Calculated properties

compound, symmetry, system, method, remark, result
orthorhombic Cu3SbS4, "Pmn21, No. 31", -, LDA, -, mean density of states in a window of roughly ±0.4 eV centred on EF 0.276 states/eV per atom
Ti4CuAl3, R3m, -, PBEsol, -, V/N 15.7 Å3/atom
tetragonal Gd-Ag-Zn compound Gd2AgZn(110) surface, "P4/mmm, No. 123", 5.1 Å film, PBEsol, -, mean density of states in a window of roughly ±0.2 eV centred on EF 1.900 states/eV per atom; spin polarization near EF -15.41 %; highest spin magnetic moment among all atomic sites 7.074 μ_B
half-Heusler YbNiSb, -, "Al_Ni, 1 in 8", PET-OMat-S (machine-learned potential), -, ΔE_sub 3.22 eV
D022 vanadium trialuminide, -, "Sc_V, 1 in 9", AM05, -, mean density of states in a window of roughly ±0.4 eV centred on EF 0.343 states/eV per atom
rhombohedral BST 50/50 (BaSrTi2O6), "R3m, No. 160", -, r2SCAN, -, elastic tensor component C11 283.4 GPa; elastic tensor component C12 85.57 GPa; elastic tensor component C13 46.80 GPa; elastic tensor component C33 255.2 GPa; elastic tensor component C44 43.07 GPa; mixing energy relative to BaTiO3 and SrTiO3 in the R3m structure 9.346 meV atom⁻¹
orthorhombic CaAg2TeSe4, "Imma, No. 74", -, HSE06, -, mean density of states in a window of roughly ±0.4 eV centred on EF 0.218 states/eV per atom
La2Cu2Al5Ga, Amm2, -, r2SCAN, -, ρ 5.204 g/cc; mean nearest-neighbour (NN) spacing 2.595 angstrom; lattice constant a 6.036 angstrom; b 6.035 angstrom; lattice constant c 10.68 angstrom; average distance from Ga to its 4 nearest neighbors 2.634 angstrom
cubic CsKUBr6 (cesium potassium uranium bromide), "F-43m, No. 216", -, MS-PBEl, doubtful: it includes the strain energy of another functional's geometry, mixing energy relative to Cs2UBr6 and K2UBr6 in the Fm-3m structure -5.320 meV atom⁻¹
trigonal HfSn2S3Se3, "P3m1, No. 156", "Sb_S (site 2 of 3), 1 in 12", rMS-RPBEl, "doubtful: the moment doesn't fit the electron count, so bands are partly filled on this k-mesh", total spin magnetic moment of the cell 0.778 μ_B; highest spin magnetic moment among all atomic sites 0.132 μ_B
trigonal GeBi2Sb2Te7, "P-3m1, No. 164", "As_Te (next to 3 Sb), 1 in 21", optB88-vdW, doubtful: it includes the strain energy of another functional's geometry, ΔE_sub 0.75 eV
trigonal ScIn2N3 (scandium indium nitride), "P3m1, No. 156", "(11-20) face, 3.5 Å film", HSE06, -, surface energy per unit area 1.32 J/m²